Computed values

PBEsol predicts that GaSbNP (P3m1) (on the lattice of GaAlNP) has a N(E) within ~0.2 eV of E$_{F}$ of 0.247 states/eV per atom.

rVV10 predicts that Si$_{2}$S$_{3}$ (R$\bar{3}$m) (remark: doubtful: it relaxed to a cell whose proportions differ from the given one's by over 8%) has a N(E) within ~0.2 eV of E$_{F}$ of 0.243 states/eV per atom.

LDA predicts that In4GaAsSb4 (R3m) (at 4.5 GPa) has a N(E) within ~0.2 eV of E$_{F}$ of 0.042 states/eV per atom.

HSE06 gives MgSc3O (Pm-3m) (+3% shear strain between [110] and [001]) a N(E) within ~0.2 eV of E$_{F}$ of 0.429 states/eV per atom, an energy difference ΔE with respect to the unstrained lattice of 4.248 meV/atom and a shear stress τ of 2.521 GPa.